Formula & Case & Theory & Remark & Result \\
\hline
reaction of adsorbed SiCl with adsorbed H to form adsorbed HCl and adsorbed Si on Ni-terminated δ-Ni$_{2}$Si(100) (unit cell with b < a < c) & - & harmonic transition-state theory on optB88-vdW//rev-vdW-DF2 & the same calculation in rev-vdW-DF2 missed its lab check on barriers; the surface itself rearranges & log10 of the backward rate constant in s⁻¹ (300 °C, per site at unit coverages) 9.1 \\
iodine transfer from adsorbed SiIOH to the Si-terminated (10$\bar{1}$1) surface of hexagonal MoSi$_{2}$ to form adsorbed SiOH & - & harmonic transition-state theory on RPBE//rev-vdW-DF2 & the surface itself rearranges; the saddle has no imaginary mode on a rigid slab; the barrier may be too low, as DFT didn't follow the whole path & log10 of the backward rate constant in s⁻¹ (300 °C, per site at unit coverages) 6.3 \\
Mo(C$_{6}$H$_{6}$)(CO)* → Mo(C$_{6}$H$_{6}$)* + CO* on Mo(110) & - & harmonic transition-state theory on r2SCAN+rVV10//rev-vdW-DF2 & the same calculation in rev-vdW-DF2 missed its lab check on barriers; an earlier saddle may be higher & log10 of the backward rate constant in s⁻¹ (300 °C, per site at unit coverages) 11.9 \\
reaction AlH$_{3}$I* + ScI$_{2}$* → AlH$_{2}$I* + ScHI$_{2}$* on the Al/Sc-terminated Al$_{3}$Sc(111) surface & - & harmonic transition-state theory on optB88-vdW//rev-vdW-DF2 & the same calculation in rev-vdW-DF2 missed its lab check on barriers; the barrier may be too low, as DFT didn't follow the whole path & log10 of the backward rate constant in s⁻¹ (300 °C, per site at unit coverages) 6.9 \\
H$_{2}$* → 2 H* on C$_{2}$H$_{5}$-precovered Ru(0001) (3.9 C$_{2}$H$_{5}$/nm²) & simulation cell of 1.02 nm² in the surface plane & harmonic transition-state theory on rev-vdW-DF2 & this method missed its lab check on clean surfaces' barriers & log10 of the backward rate constant in s⁻¹ (300 °C, per site at unit coverages) 7.5; log10 of the reaction probability per collision from the gas (300 °C, if the layer doesn't block it) 0.0 \\
Ti(CH$_{3}$)Cl$_{2}$* dissociation to TiCl$_{2}$* + CH$_{3}$* on Si-terminated TiSi$_{2}$ (C54) (111) & - & harmonic transition-state theory on RPBE//rev-vdW-DF2 & - & log10 of the backward rate constant in s⁻¹ (300 °C, per site at unit coverages) 6.6 \\
AlFI$_{2}$(a) → AlFI(a) + I(a) on RhAl(110)-Al/Rh & - & harmonic transition-state theory on r2SCAN+rVV10//rev-vdW-DF2 & the same calculation in rev-vdW-DF2 missed its lab check on barriers; a pose with a barely broken bond is lower & log10 of the backward rate constant in s⁻¹ (300 °C, per site at unit coverages) 10.4 \\
Al(acac)I2* → Al(acac)I* + I* on the Al/Co-terminated CoAl(110) surface & acac: acetylacetonate & harmonic transition-state theory on r2SCAN+rVV10//rev-vdW-DF2 & the same calculation in rev-vdW-DF2 missed its lab check on barriers; a pose with a barely broken bond is lower; the barrier may be far too high, as the path may not begin at the reactant's lowest pose; the slab's lower magnetic state isn't used & log10 of the backward rate constant in s⁻¹ (300 °C, per site at unit coverages) 2.6 \\
elementary step SiCl$_{3}$F* + * → SiCl$_{3}$* + F* on tetragonal WSi$_{2}$(112) with Si termination & - & harmonic transition-state theory on RPBE//rev-vdW-DF2 & a lower path, on which other bonds change too, may exist; only an estimate, as no saddle converged & log10 of the backward rate constant in s⁻¹ (300 °C, per site at unit coverages) -8.3; log10 of the reaction probability per collision from the gas (300 °C) -16.0 \\
CH$_{2}$CHC* decomposition to CHCHC* + H* over Mo/N-terminated β-Mo$_{2}$N(001) & - & harmonic transition-state theory on r2SCAN+rVV10//rev-vdW-DF2 & the same calculation in rev-vdW-DF2 missed its lab check on barriers & log10 of the backward rate constant in s⁻¹ (300 °C, per site at unit coverages) 5.6 \\
elementary step Si$_{2}$H$_{6}$(ads) + I(ads) → SiH$_{3}$SiH$_{2}$(ads) + HI(ads) on the Si-terminated (10$\bar{1}$2) surface of TaSi$_{2}$ & - & harmonic transition-state theory on optB88-vdW//rev-vdW-DF2 & the same calculation in rev-vdW-DF2 missed its lab check on barriers & log10 of the backward rate constant in s⁻¹ (300 °C, per site at unit coverages) 12.8 \\